Computed values

hexagonal NbCrC2 (space group #187); MACE-MPA-0 (machine-learned potential); lowest optical phonon at the zone centre (negative if imaginary) 178.7 cm⁻¹